Simulation summary

Zr₂Te₃Se in Cm
functional: GGA-PBEsol
incompressibility: 74 GPa

Cs5AuAs2 in R-3m
functional: PET-OMat-S (machine-learned potential)
formation energy per atom: -0.4 eV/atom

Ba₄Ca₈AlPb₃ in Cm
functional: GGA-PBEsol
atomic volume: 39 Å³/atom

Ca₂NI in P6₃/mmc, neutral point defect V(Ca), 32-atom host supercell
functional: HSE
calculated widest band gap in the vicinity of the Fermi level: 1.854 eV
calculated energy gap between occupied and unoccupied states: 0.157 eV
net magnetic moment of the simulation cell (spin only): 2 Bohr magnetons
largest local magnetic moment (spin contribution): 0.439 Bohr magnetons

VNbO4 in I41/a, (001) surface, 10.1 Å film
functional: r²SCAN+D3(BJ)-ATM
largest local magnetic moment (spin contribution): 1.613 Bohr magnetons

IrPt8 in I4/mmm
functional: HSE
calculated band gap: 0.0 eV

L12-ordered CoNi₃
functional: r²SCAN
atomic volume: 11 Å³/atom

Zr4AlC2Sb in P-6m2
functional: HSE
remark: doubtful: it includes the strain energy of another functional's geometry
formation energy per atom: -0.9 eV/atom